Simulation summary

Q: What does r2SCAN+rVV10 give for the reaction GeCl3* + H* → GeCl2* + HCl(g) (elimination from an adsorbed fragment; the group's Cl leaves with the other site's H) at neighbouring atoms of two dimers in one row (Ge-GeCl3 and Ge-H) on otherwise H-passivated Ge(001)-2×1 surface (cell cross-section 2.56 nm² parallel to the surface) (remark: not checked against measurements; the path's product lies well above the lowest)?
A: The reverse barrier (from the adsorbed products) is 0.09 eV.

Q: What does PBEsol ΔSCF on r2SCAN+rVV10 geometries give for a surface Al atom (bonded to 3 N, and to N of the adsorbate; 1.6 Å below the adsorbate-free surface's top heavy atom) beside intact adsorbed SiMe3(NMe2) on (0001) surface of AlN with three fluorine atoms for every four outermost aluminum atoms (at a coverage of 1.00/nm²) (remark: its lab check passed, but had no case like this; the slab has an unscreened polarization field; the slab's own field lowers the top's lines by roughly 0.55 eV against the substrate's; a bond of the surface opens)?
A: The core-level Al 2p3/2 binding-energy shift (relative to the substrate's own line) is 0.35 eV.

Q: What does RPBE on r2SCAN geometries give for Al migration by the vacancy mechanism in Mo3Si in Pm-3n (on Mo's site, paired with a vacancy of Mo, rich limits set by the pure elements or spontaneous vacancies, ignoring other compounds) (remark: the same calculation in r2SCAN missed its lab check; an upper bound; diffusion in real samples may be far faster)?
A: The activation energy of diffusion with equilibrium vacancies (Mo-rich) is 3.95 eV and the activation energy of diffusion with equilibrium vacancies (Si-rich) is 3.54 eV.

Task: estimate the r2SCAN ΔSCF result for the hydrogen-hydrogen pair (H_i–H_i) in cubic O3Sc2 in Ia-3 (charge 0, atom: Sc with 6 O at 2.10 to 2.18 Å and 2 H at 2.22 to 2.28 Å, 2.2 Å from the defect) (remark: such values missed their lab check, which had only other elements).
Answer: core-level Sc 2p binding-energy shift (relative to the same site in the perfect crystal) 0.17 eV, core-level Sc 2p binding-energy shift (relative to the mean over Sc's sites in the perfect crystal) 0.24 eV, initial-state part of the Sc 2p shift (relative to the same site in the perfect crystal) 0.25 eV and final-state (screening) part of the Sc 2p shift (relative to the same site in the perfect crystal) -0.08 eV

Q: What does r²SCAN give for a Ga atom (bonded to 5 O; 2.77 Å from the defect) at an O vacancy holding two H (charge +2; as one H on metal and a hydroxyl; the missing O was bonded to 3 Ga; nearest metals Ga at 1.8 Å, Ga at 1.8 Å, Ga at 2.5 Å, Ga at 3.3 Å and Ga at 3.4 Å) in amorphous Ga-Zn oxide (Ga:Zn = 5:1) (remark: not checked against measurements; a learned potential made the glass; without the cell's charged background, about 0.2 eV higher per unit of positive charge; with the core hole its sign may differ)?
A: The initial-state Ga 1s binding-energy shift (relative to its element's mean in the defect-free film) is 0.20 eV and the initial-state Ga 1s binding-energy shift (relative to the same atom without the defect) is 0.22 eV.

Q: What does GGA-PBEsol give for Si diffusion along the Σ17 (530)[001] symmetric tilt grain boundary in bcc Mo (remark: the same calculation in r2SCAN missed its lab check)?
A: The migration barrier of the pair of substitutional Si and a vacancy on Mo sites (along [001]) is 1.65 eV, the migration barrier of the pair of substitutional Si and a vacancy on Mo sites (along [3-50]) is 2.07 eV, the migration barrier of the Si interstitial or interstitialcy (along [001]) is 1.74 eV and the migration barrier of the Si interstitial or interstitialcy (along [3-50]) is 2.33 eV.

Q: What does HSE give for La on Zr's site next to W on Hf's site in HfZrO4 in Pc (polar orthorhombic phase, Hf and Zr in alternate (001) planes, charge -3, spin 1, about C1 symmetry, nucleus: O with 2 Zr at 2.00 to 2.10 Å and 1 W at 2.07 Å, 2.07 Å from the atom with the most spin)?
A: The principal ¹⁷O hyperfine value (smallest in size) is 1.76 MHz, the principal ¹⁷O hyperfine value (middle in size) is -4.43 MHz, the principal ¹⁷O hyperfine value (largest in size) is -8.50 MHz and the core-polarization part of the isotropic ¹⁷O hyperfine coupling is 2.25 MHz.

Q: What does r2SCAN-D4//ωB97X-D3(BJ) give for the gas-phase dissociative ionization e⁻ + CrCp(CO)2(NO) → CrCp(CO)(NO) + CO⁺ + 2 e⁻ (remark: not checked against measurements; the double hybrid and the other functionals disagree)?
A: The thermochemical threshold energy at 0 K is 15.90 eV.

Q: What does HSE06 on r2SCAN geometries give for a Ga atom (bonded to 4 O; 2.89 Å from the defect) at an O vacancy holding one H (charge +1; as H on metal; the missing O was bonded to 1 In and 2 Ga; nearest metals Ga at 1.7 Å, In at 2.7 Å, Ga at 2.9 Å, Ga at 3.0 Å and Zn at 3.1 Å) in a-InGaZnO (In:Ga:Zn = 1:2:1) (remark: such values missed their lab check; a learned potential made the glass)?
A: The quadrupole coupling C_Q of ⁷¹Ga is 37.2 MHz.

Task: estimate the HSE result for the silicon-titanium pair (Si_C–Ti_Si) in 4H-CSi (4H polytype, charge +1, spin 1/2, on the quasi-cubic site of C and the quasi-cubic site of Si, about C3v symmetry, nucleus: C with 3 Si at 1.86 to 1.90 Å and 1 Ti at 1.97 Å, 3.02 Å from the atom with the most spin, mean of 3 alike).
Answer: isotropic ¹³C hyperfine coupling a 6.07 MHz, axial ¹³C hyperfine coupling b (A∥ = a + 2b) 4.54 MHz, net spin on the atom (in its Voronoi cell) 0.039 electrons, net s spin on the atom (in its PAW sphere) 0.001 electrons and net p spin on the atom (in its PAW sphere) 0.020 electrons

Q: What does HSE give for an interstitial H atom close to the interface between SiO2 and 4H-SiC(11-20) (d = 2.2 Å from interface 1 into a-SiO2, bonding: 1 O (q = +1), 1 O (q = -1)) (remark: one site in one model; one charge is only metastable; includes a wider rearrangement of the stack; the defect moves or rebonds away from this site; the H stays a proton, with its electrons on the stack's own atoms; its depth differs with its charge; this method missed its lab check)?
A: The transition level above valence band of 4H-SiC (+1/0) is 3.79 eV, the transition level below conduction band of 4H-SiC (+1/0) is -0.65 eV, the transition level above valence band of amorphous SiO2 (+1/0) is 6.15 eV and the transition level below conduction band of amorphous SiO2 (+1/0) is 1.33 eV.

Q: What does r2SCAN+rVV10 give for a freestanding (010)-oriented HfO2 thin film 2 cation layers thick, cut from the ferroelectric orthorhombic Pca2_1 phase (polar axis along c, in-plane lattice parameters relaxed, areas refer to the as-cut cell, clean surfaces) (remark: not checked against measurements; the film left that phase as it relaxed, and what it became depends on the search)?
A: The lower principal in-plane strain from the bulk's lattice (positive if tensile) is -10.62 %, the higher principal in-plane strain from the bulk's lattice (positive if tensile) is 7.96 % and the energy gained by relaxing the in-plane lattice is 511.2 meV per cation.